Computed values

Compound	Space group	Case	Functional	Remark	Result
monoclinic RuW$_2$N$_3$	Cm	keeping the TiW$_2$N$_3$ lattice	HSE	-	density of states N(E) averaged over approximately E$_F$ ± 0.2 eV 0.330 states/eV per atom
hexagonal Sb2Te	P-3m1	+0.75% biaxial strain in the (10-10) plane	rVV10	-	density of states N(E) averaged over approximately E$_F$ ± 0.2 eV 0.063 states/eV per atom; energy difference ΔE with respect to the unstrained lattice 0.637 meV atom⁻¹; average in-plane normal stress (+ tensile, − compressive) 0.393 GPa
Ni6GeAs	P4/mmm	on the lattice of Ni6SnAs	rev-vdW-DF2	-	density of states N(E) averaged over approximately E$_F$ ± 0.2 eV 0.715 states/eV per atom
rhombohedral Ba$_2$Mg$_3$Ga	R$\bar{3}$m	-	DFT-LDA	-	density of states N(E) averaged over approximately E$_F$ ± 0.2 eV 0.803 states/eV per atom
Al4Se3O2	C2/m	-	r²SCAN	-	density of states N(E) averaged over approximately E$_F$ ± 0.2 eV 0.194 states/eV per atom
cubic Pt$_3$Cd	Pm$\bar{3}$m	-	rSCAN	doubtful	density of states N(E) averaged over approximately E$_F$ ± 0.2 eV 0.922 states/eV per atom; avg. Fermi velocity v$_F$ 4.224 10⁵ m/s
W4NiGaC2	P-6m2	-	GGA-PBEsol	doubtful: the average over energy may be far from the value at the Fermi level itself, and can even change the other way	density of states N(E) averaged over approximately E$_F$ ± 0.2 eV 0.685 states/eV per atom
tetragonal Pd$_5$ZnSe	P4/mmm	-	vdW-DF3-opt1	-	density of states N(E) averaged over approximately E$_F$ ± 0.2 eV 0.272 states/eV per atom
tetragonal BaPtZn$_2$Ge	I4mm	-	HSEsol	-	density of states N(E) averaged over approximately E$_F$ ± 0.2 eV 0.351 states/eV per atom
tetragonal MgWRh$_2$	P4/mmm	+3% equibiaxial strain in (100)	TASK	-	density of states N(E) averaged over approximately E$_F$ ± 0.2 eV 0.601 states/eV per atom
tetragonal CaNiBN	P4/nmm	-	rMS-RPBEl	-	density of states N(E) averaged over approximately E$_F$ ± 0.2 eV 0.142 states/eV per atom
orthorhombic InGa$_2$Al	Pmmm	-	DFT-LDA	-	density of states N(E) averaged over approximately E$_F$ ± 0.2 eV 0.411 states/eV per atom; avg. Fermi velocity v$_F$ 10.24 10⁵ m/s
ZrAl2Si	Cmcm	-	SCAN	-	density of states N(E) averaged over approximately E$_F$ ± 0.2 eV 0.269 states/eV per atom
HfTi2Re	Immm	-	LAK	-	density of states N(E) averaged over approximately E$_F$ ± 0.2 eV 0.744 states/eV per atom; avg. Fermi velocity v$_F$ 2.964 10⁵ m/s
tetragonal PdNiGe	P4/nmm	+1% strain applied along the [110] axis	DFT-LDA	-	density of states N(E) averaged over approximately E$_F$ ± 0.2 eV 0.159 states/eV per atom; energy difference ΔE with respect to the unstrained lattice 0.901 meV atom⁻¹; uniaxial stress (tension positive) 2.186 GPa
tetragonal W$_4$Ag	I4/m	-	GGA-PBEsol	doubtful: the average over energy may be far from the value at the Fermi level itself, and can even change the other way	density of states N(E) averaged over approximately E$_F$ ± 0.2 eV 0.755 states/eV per atom